DFT results

| formula | space group | case | theory | remark | result | measured |
|---|---|---|---|---|---|---|
| Ti2N2O | Cmc21 | +0.5% uniaxial strain along [100] | LDA | - | theoretical E_gap 2.12 eV | - |
| MgCd4ZnS6 | P3m1 | - | HSE06@PBE | - | theoretical E_g^dir 2.325 eV | - |
| LaBi2FeO6 | R3 | at 5 GPa | PBEsol | - | atomic volume 13.9 A^3/atom | - |
| AgTaO3 | P4/mbm | - | HSE06@PBE | - | theoretical E_gap 3.62 eV | - |
| Mo4S5Se3 | P3m1 | - | rev-vdW-DF2 | - | a 3.216 angstrom; unit-cell edge length c 25.17 angstrom; mass density 5.750 g/cm3; average distance from each atom to its closest neighbor 2.444 angstrom; smallest first-neighbour distance of molybdenum 2.412 angstrom; longest center-to-vertex distance in the Mo coordination polyhedron 2.531 angstrom | - |
| PbHgS2 | P3m1 | - | r2SCAN | - | atomic volume 30.5 A^3/atom | - |
| T2-V5B2Si | - | - | WC | - | near-Fermi-level density of states (DOS, window half-width ≈ 0.4 eV) 0.480 states/eV per atom | - |
| Ge2STe | Pm | +0.8% biaxial strain in the (001) plane | PET-OMat-S (machine-learned potential) | - | energy relative to the unstrained structure 0.780 meV atom⁻¹; mean in-plane stress σ_∥ (positive = tensile) 0.562 GPa | - |
| Ru2Co | C2/c | - | LDA | - | mass density 12.05 g/cm3; average distance from each atom to its closest neighbor 2.518 angstrom; a 7.754 angstrom; unit-cell edge length b 4.497 angstrom; unit-cell edge length c 4.916 angstrom; conventional unit-cell parameter β 122.9 ° | - |
| In5GaAl2N6Sb2 | Pm | - | r2SCAN | - | atomic volume 17.2 A^3/atom | - |
| SnSi3C2Ge2 | Pmm2 | +2.4% biaxial strain in the (001) plane, other dimensions held | r2SCAN | doubtful | energy relative to the unstrained structure 13.60 meV atom⁻¹ | - |
| SnGe2SiO8 | P-1 | -1% biaxial strain in the (001) plane | PBEsol | - | longest center-to-vertex distance in the O coordination polyhedron 2.038 angstrom; (001) out-of-plane strain 0.714 % | - |
| Sn4S2TeSe | Pm | - | HSE06 | - | theoretical E_gap 0.88 eV | - |
| TiSiC2 | P63mc | - | PBEsol | - | mass density 3.586 g/cm3; average distance from each atom to its closest neighbor 1.928 angstrom; a 3.170 angstrom; unit-cell edge length c 10.64 angstrom; mean distance between the titanium site and the 4 closest atoms 2.010 angstrom | - |
| HfTiO4 | R-3m | - | PBE | - | mass density 7.853 g/cm3; average distance from each atom to its closest neighbor 2.112 angstrom; a 3.538 angstrom; unit-cell edge length c 16.99 angstrom; mean distance between the titanium site and the 8 closest atoms 2.122 angstrom | HfTiO4 (Pbcn): density = 7.21 g/cm³ |
| GaAlSb2 | R3m | - | PET-OMAD-S (machine-learned potential) | - | G_VRH 27.72 GPa; Young's modulus (Voigt–Reuss–Hill average) 69.73 GPa; C11 90.13 GPa; C12 29.50 GPa; C13 23.82 GPa; C33 97.52 GPa | - |
| Sr3HfTi2O9 | P4/mmm | +1.6% biaxial strain in the (110) plane | PBEsol | - | energy relative to the unstrained structure 6.619 meV atom⁻¹; mean in-plane stress σ_∥ (positive = tensile) 5.403 GPa | - |
| Zr2InN2 | I4/mmm | at 2 GPa | r2SCAN | - | lowest optical phonon frequency at Γ (imaginary shown as negative) 98.93 1/cm | - |
| Zr3Mo2N5 | R-3m | -1% biaxial strain in the (0001) plane | PBEsol | - | a 3.136 angstrom; unit-cell edge length c 38.27 angstrom; mass density 8.185 g/cm3; average distance from each atom to its closest neighbor 2.206 angstrom; smallest first-neighbour distance of molybdenum 2.185 angstrom; longest center-to-vertex distance in the Mo coordination polyhedron 2.186 angstrom | - |
| rock-salt SrTe | Fm-3m | - | LDA | - | conduction-band effective mass 0.32 mₑ | - |
| tetragonal ZrO2 | - | - | PBE | doubtful: it includes the strain energy of another functional's geometry | formation enthalpy -3.38 eV/atom | ZrO2 (phase not stated): formation enthalpy = -1097 kJ/mol (298 K) |
| KCNTe | Pbcm | - | PBEsol | - | hole effective mass m_h* harmonically averaged over directions 2.041 mₑ; G_VRH 7.12 GPa; Young's modulus (Voigt–Reuss–Hill average) 18.27 GPa; ν_VRH 0.283; speed of sound (longitudinal, polycrystalline) 2.703 km/s | - |
| TiW | Pm-3m | - | PBE | - | near-Fermi-level density of states (DOS, window half-width ≈ 0.2 eV) 1.671 states/eV per atom; avg. Fermi velocity v_F 4.456 10⁵ m/s | - |
| LiLa3In4 | I4mm | - | SevenNet-0 (machine-learned potential) | - | bulk modulus K 42 GPa | - |